| formula | system | theory | remark | lowest eigenvalue of the elastic dipole tensor in charge state +1, with the Fermi level at the VBM (positive for lattice expansion) [eV] | median eigenvalue of Pij for q = +1 and EF = Ev (positive = lattice expansion) [eV] | maximum eigenvalue of the elastic dipole tensor Pij for q = +1 and EF = E_VBM (positive = expansive) [eV] |
|---|---|---|---|---|---|---|
| monoclinic zirconium oxide | F–vacancy complex (F_O–V_O), in the most stable geometry along its diffusion pathway | DFT (r2SCAN) | a rival form or path lies close; not checked against measurements | -3.8 | -1.0 | 1.9 |